DFT results

Compound & Case & Method & Remark & Energy of the initial state relative to the neutral dangling bond alone and H2O in the gas [eV] \\
\hline
Si dangling bond back-bonded to three Si atoms near the HfSiO4/Si(001) interface & 0.5 Å into the Si from interface 2, the lower (001) face of Si against HfSiO4, total charge 0, reaction: Si• + H2O → Si-OH + H & r2SCAN+rVV10 & one path at one site in one model; the released atom ends up bonded, not free; an end point may not be fully relaxed; the path dips below its start; not checked against measurements & -0.44 \\